1. corundum (aluminium oxide), V_O–Hf_Al complex, charge state -3: r²SCAN (remark: such values missed their lab check) initial-state O 1s core-level binding energy shift relative to the pristine crystal for an atom 3.2 Å from the defect center -1.04 eV, initial-state O 1s core-level binding energy shift relative to the pristine crystal for an atom 3.3 Å from the defect center -2.04 eV, initial-state O 1s core-level binding-energy shift relative to the perfect crystal (single atom 3.5 Å from the defect center, lower value of the 2 inequivalent sites at that distance) -1.35 eV, initial-state O 1s core-level binding energy shift relative to the pristine crystal, averaged over 2 atoms at 3.5 Å from the defect center (higher value of 2 inequivalent site types at that distance) -0.99 eV, initial-state O 1s core-level binding energy shift relative to the pristine crystal for an atom 4.5 Å from the defect center -1.82 eV
2. antiferrodistortive strontium titanium oxide, Sc_Ti, charge state -1: r²SCAN (remark: such values missed their lab check) mean initial-state O 1s binding energy shift of 3 atoms at 2.0 Å from the defect centre, relative to the pristine crystal -0.22 eV, mean initial-state O 1s binding energy shift of 3 atoms at 2.1 Å from the defect centre, relative to the pristine crystal -0.19 eV
3. ordered Hf₀.₅Zr₀.₅O₂ (Pc), N_O–La_Zr complex, polar orthorhombic phase, alternating Hf/Zr (001) layers, charge state +2, O site coordinated by 2 Hf (2.04–2.13 Å) and 1 Zr (2.17 Å): r²SCAN (remark: such values missed their lab check) initial-state O 1s core-level binding energy shift relative to the pristine crystal for an atom 2.2 Å from the defect center 2.65 eV, initial-state O 1s core-level binding energy shift relative to the pristine crystal for an atom 2.4 Å from the defect center 0.38 eV, initial-state O 1s core-level binding energy shift relative to the pristine crystal for an atom 2.5 Å from the defect center 0.60 eV, initial-state O 1s core-level binding energy shift relative to the pristine crystal for an atom 2.7 Å from the defect center 0.02 eV, initial-state O 1s core-level binding-energy shift relative to the perfect crystal (single atom 2.8 Å from the defect center, lower value of the 2 inequivalent sites at that distance) 0.00 eV, O 1s BE(defective) − BE(pristine), initial state only, single atom, higher-valued of 2 kinds of site at 2.8 Å from the defect centre 2.57 eV
4. C-type yttrium(III) oxide, Si_Y–Hf_Y complex, charge state -2, Y site with 6 O neighbours at 2.25–2.33 Å and Y site with 6 O neighbours at 2.28 Å: r²SCAN (remark: such values missed their lab check) initial-state O 1s core-level binding energy shift relative to the pristine crystal for an atom 2.0 Å from the defect center -1.05 eV, initial-state O 1s core-level binding energy shift relative to the pristine crystal for an atom 2.1 Å from the defect center -0.64 eV, initial-state O 1s core-level binding energy shift relative to the pristine crystal for an atom 2.3 Å from the defect center 0.17 eV, O 1s EB(defective) − EB(pristine), initial state only, single atom, 3rd highest value of 3 kinds of site at 3.2 Å from the defect centre -1.15 eV, O 1s BE(defective) − BE(pristine), initial state only, single atom, 2nd highest value of 3 kinds of site at 3.2 Å from the defect centre -0.18 eV, initial-state O 1s ΔBE referenced to the defect-free host (1 atom, distance to defect center 3.2 Å, algebraic maximum over 3 nonequivalent sites at that distance) 0.05 eV
5. rhombohedral lanthanum aluminum oxide (R3̄c), Hᵢ–Si_Al complex, charge state 0: r²SCAN (remark: such values missed their lab check) initial-state O 1s core-level binding energy shift relative to the pristine crystal for an atom 1.1 Å from the defect center -0.28 eV, initial-state O 1s core-level binding energy shift relative to the pristine crystal for an atom 1.7 Å from the defect center 0.34 eV, initial-state O 1s core-level binding energy shift relative to the pristine crystal for an atom 2.2 Å from the defect center 0.29 eV, initial-state O 1s core-level binding energy shift relative to the pristine crystal for an atom 2.5 Å from the defect center 0.29 eV, initial-state O 1s core-level binding energy shift relative to the pristine crystal for an atom 2.9 Å from the defect center 0.11 eV, initial-state O 1s core-level binding-energy shift relative to the perfect crystal (single atom 3.1 Å from the defect center, lower value of the 2 inequivalent sites at that distance) 0.12 eV
6. monoclinic zirconium oxide, Ti_Zr–La_Zr complex, charge state -1: r²SCAN (remark: such values missed their lab check) O 1s BE(defective) − BE(pristine), initial state only, single atom, higher-valued of 2 kinds of site at 3.2 Å from the defect centre -0.42 eV, initial-state O 1s core-level binding energy shift relative to the pristine crystal for an atom 3.3 Å from the defect center -0.79 eV, initial-state O 1s core-level binding energy shift relative to the pristine crystal for an atom 3.5 Å from the defect center -0.11 eV, initial-state O 1s core-level binding-energy shift relative to the perfect crystal (single atom 4.0 Å from the defect center, lower value of the 2 inequivalent sites at that distance) -0.36 eV, O 1s BE(defective) − BE(pristine), initial state only, single atom, higher-valued of 2 kinds of site at 4.0 Å from the defect centre -0.09 eV, initial-state O 1s core-level binding energy shift relative to the pristine crystal for an atom 4.3 Å from the defect center -0.39 eV
7. bixbyite scandium(III) oxide, V_O–F_O complex, charge state -3: r²SCAN (remark: such values missed their lab check) mean initial-state O 1s binding energy shift of 2 atoms at 4.2 Å from the defect centre, relative to the pristine crystal -0.52 eV, initial-state O 1s core-level binding energy shift relative to the pristine crystal for an atom 5.4 Å from the defect center -0.79 eV
8. wurtzite ZnO (P63mc), Li on Zn's site next to interstitial Li, charge 0: r²SCAN (remark: such values missed their lab check) mean initial-state O 1s binding energy shift of 2 atoms at 1.7 Å from the defect centre, relative to the pristine crystal -0.29 eV, mean initial-state O 1s binding energy shift of 2 atoms at 2.3 Å from the defect centre, relative to the pristine crystal -0.69 eV, initial-state O 1s core-level binding energy shift relative to the pristine crystal for an atom 3.0 Å from the defect center 0.14 eV, initial-state O 1s core-level binding energy shift relative to the pristine crystal for an atom 3.6 Å from the defect center 0.06 eV, initial-state O 1s core-level binding energy shift relative to the pristine crystal for an atom 3.7 Å from the defect center 0.07 eV
9. β-gallia (C2/m), V_O–Zn_Ga complex, net charge +1, O and Ga sites with O–Ga bond lengths of 1.84–1.94 Å (×3) and 1.84–1.87 Å (×4) respectively: r²SCAN (remark: such values missed their lab check) initial-state O 1s core-level binding energy shift relative to the pristine crystal for an atom 3.7 Å from the defect center 0.55 eV, initial-state O 1s core-level binding energy shift relative to the pristine crystal for an atom 3.8 Å from the defect center 0.57 eV, initial-state O 1s core-level binding-energy shift relative to the perfect crystal (single atom 3.9 Å from the defect center, lower value of the 2 inequivalent sites at that distance) 0.21 eV, O 1s BE(defective) − BE(pristine), initial state only, single atom, higher-valued of 2 kinds of site at 3.9 Å from the defect centre 0.31 eV, initial-state O 1s core-level binding energy shift relative to the pristine crystal for an atom 4.0 Å from the defect center 0.32 eV, mean initial-state O 1s binding energy shift of 2 atoms at 4.9 Å from the defect centre, relative to the pristine crystal 0.57 eV
10. monoclinic hafnium dioxide, In_Hf–F_O complex, q = -2, 3-fold coordinated O site, host O–Hf bond lengths 2.04–2.14 Å: r²SCAN (remark: such values missed their lab check) initial-state O 1s core-level binding energy shift relative to the pristine crystal for an atom 2.5 Å from the defect center -0.66 eV, initial-state O 1s core-level binding-energy shift relative to the perfect crystal (single atom 2.7 Å from the defect center, lower value of the 2 inequivalent sites at that distance) -0.73 eV, O 1s BE(defective) − BE(pristine), initial state only, single atom, higher-valued of 2 kinds of site at 2.7 Å from the defect centre -0.29 eV, initial-state O 1s core-level binding-energy shift relative to the perfect crystal (single atom 2.8 Å from the defect center, lower value of the 2 inequivalent sites at that distance) -0.48 eV, O 1s BE(defective) − BE(pristine), initial state only, single atom, higher-valued of 2 kinds of site at 2.8 Å from the defect centre -0.30 eV, initial-state O 1s core-level binding energy shift relative to the pristine crystal for an atom 2.9 Å from the defect center -0.65 eV